the (11-20) hexagonal Y-Sc-Mg compound YSc2Mg6 surface (#191) (outermost layer 3 Mg, subsurface YSc2) was studied in DFT (r2SCAN), where its tensile surface stress averaged over directions equals 1.1 N/m.
A Sc interstitial (Sc_i) in orthorhombic yttrium scandate (#73) was studied in r2SCAN with HSE06 band edges, where its zero phonon line (hole capture at charge +2) equals 4.01 eV, its relaxation energy (hole capture at charge +2) equals 0.79 eV, its mean phonon energy (hole capture at charge +2) equals 66 meV, its lower bound on the Huang Rhys factor (hole capture at charge +2) equals 12.0, its classical barrier to nonradiative capture (hole capture at charge +2) equals 3.30 eV and its emission peak if radiative (hole capture at charge +2) equals 3.22 eV.
Within r2SCAN with HSE06 band edges, F on O's site in NaPr(SeO4)2 (P-1) (site 2i at 0.44 0.41 0.18, in equilibrium with the phases into which the crystal would decompose) is found to have a formation energy with Fermi level in mid gap of 1.64 eV.
Within r2SCAN+rVV10, the (001) face of tetragonal magnesium mercury sulfide (MgHg4S5) (#119) (outermost layer a half-occupied layer of Hg, subsurface S, Hg, S, Hg, S and Mg, from the bulk band edges) is found to have an ionization energy of 5.66 eV.
Within hybrid DFT (HSE06), a vacant O site (Vac_O) in tetragonal praseodymium oxytelluride (#139) (remark: further charges may be stable; 4f levels left out) is found to have a transition level above valence band (+2/+1) of 0.71 eV, a transition level below conduction band (+2/+1) of 1.65 eV, a transition level above valence band (+1/0) of 1.64 eV and a transition level below conduction band (+1/0) of 0.72 eV.
Within hybrid DFT (HSE06), the (101) tetragonal Ni2W(CN)8 surface (#140) (outermost layer C, subsurface C (out of CN), N (out of CN) and N, from the bulk band edges) is found to have an ionization energy of 5.16 eV.
Within hybrid DFT (HSE06), the Cl–N complex (Cl_Se–N_Se) in 2H-tungsten diselenide is found to have a net spin moment (charge 0) of 0 μB.
Al on the Si site (Al_Si) in triclinic Ca2TiSnSi2O10 (#2) was studied in r2SCAN with HSE06 band edges, where its transition level above valence band (0/-1) equals 1.25 eV and its transition level below conduction band (0/-1) equals 3.79 eV.